Simulation summary

V2CoGa (Ama2) by MACE-MPA-0 (machine-learned potential) (remark: without LO-TO splitting) -> highest phonon wavenumber at q = 0 (without LO–TO splitting) 233 cm⁻¹